Simulation summary

## trigonal Al₂In₄PSb₅ (P3m1), -3% (0001) biaxial strain
r²SCANh results
theoretical min. direct gap: 0.156 eV

## cubic Li₂O (Fm3̄m), +0.8% (110) biaxial strain
DFT-LDA results
theoretical min. direct gap: 5.464 eV